Ca3Ag2Al9 (Immm) was studied in DFT-r2SCAN, where its density of states at the Fermi level equals 0.20 per eV per atom.

Within DFT-r2SCAN, Sr3Pd2Cu3 (Cmcm) is found to have a density of states at the Fermi level of 0.35 per eV per atom.

Ta₄Zn₃ (#191) was studied in DFT-r2SCAN, where its density of states at the Fermi level equals 0.37 per eV per atom.

Within DFT-r2SCAN, Zr2RuZn3 (R-3m) is found to have a density of states at the Fermi level of 0.55 per eV per atom.

K₂PtNpO₆ (#139) was studied in DFT-r2SCAN, where its density of states at the Fermi level equals 0.41 per eV per atom.

Ni₆AlAs (#123) was studied in DFT-r2SCAN, where its density of states at the Fermi level equals 0.58 per eV per atom.

Ca₂Ir₂Sb (#15) was studied in DFT-r2SCAN, where its density of states at the Fermi level equals 0.41 per eV per atom.

La₂Ru₂Cu (#15) was studied in DFT-r2SCAN, where its density of states at the Fermi level equals 0.58 per eV per atom.

Within DFT-r2SCAN, La8Rh5Au (I-4) is found to have a density of states at the Fermi level of 0.25 per eV per atom.

Within r2SCAN+rVV10, BiZr2Se6 (C2/m) is found to have a density of states at the Fermi level of 0.29 per eV per atom.

V₂AuGa (#129) was studied in DFT-r2SCAN, where its density of states at the Fermi level equals 0.76 per eV per atom.

Within DFT-r2SCAN, Ti₃Nb₂Co₂ (#12) is found to have a density of states at the Fermi level of 0.61 per eV per atom.

Within DFT-r2SCAN, Ni3Zn2Ge (P-3m1) is found to have a density of states at the Fermi level of 0.49 per eV per atom.

Cr2B3 (Cmcm) was studied in DFT-r2SCAN, where its density of states at the Fermi level equals 0.44 per eV per atom.

Within DFT-r2SCAN, Y₂MgCBi (#123) is found to have a density of states at the Fermi level of 0.34 per eV per atom.

Within DFT-r2SCAN, Ni2Rh2Ir5 (C2/m) is found to have a density of states at the Fermi level of 1.05 per eV per atom.

CuAu₅Ga₄ (#12) was studied in DFT-r2SCAN, where its density of states at the Fermi level equals 0.31 per eV per atom.

Y2RhCu (Fm-3m) was studied in DFT-r2SCAN, where its density of states at the Fermi level equals 0.60 per eV per atom.

Cs₅NpO₅ (#12) was studied in r2SCAN+U, where its density of states at the Fermi level equals 0.054 per eV per atom.

Pd₂InTe (#14) was studied in DFT-r2SCAN, where its density of states at the Fermi level equals 0.28 per eV per atom.

LaAu₂InGa (#129) was studied in DFT-r2SCAN, where its density of states at the Fermi level equals 0.56 per eV per atom.

Zr₄VN₄ (#87) was studied in DFT-r2SCAN, where its density of states at the Fermi level equals 0.18 per eV per atom.

Ba4MnAs4 (P42/nmc) was studied in r2SCAN+rVV10, where its density of states at the Fermi level equals 0.36 per eV per atom.

Within DFT-r2SCAN, Zr₂FeGa₈ (#123) is found to have a density of states at the Fermi level of 0.46 per eV per atom.

Within DFT-r2SCAN, Nb₆NiAs₂ (#189) is found to have a density of states at the Fermi level of 0.81 per eV per atom.

δ-Ni₂Al₃ was studied in DFT-r2SCAN, where its density of states at the Fermi level equals 0.23 per eV per atom.

HfIrGa₂ (#63) was studied in DFT-r2SCAN, where its density of states at the Fermi level equals 0.34 per eV per atom.

SrCa2YAu4 (R-3m) was studied in DFT-r2SCAN, where its density of states at the Fermi level equals 0.60 per eV per atom.

YAgZn (#12) was studied in DFT-r2SCAN, where its density of states at the Fermi level equals 0.65 per eV per atom.

Cs₂Co₃RhF₁₂ (#12) was studied in r2SCAN+U, where its density of states at the Fermi level equals 0.45 per eV per atom.

Within DFT-r2SCAN, Mg₃Pt (#194) is found to have a density of states at the Fermi level of 0.48 per eV per atom.

Within DFT-r2SCAN, Ag5In6 (C2/m) is found to have a density of states at the Fermi level of 0.34 per eV per atom.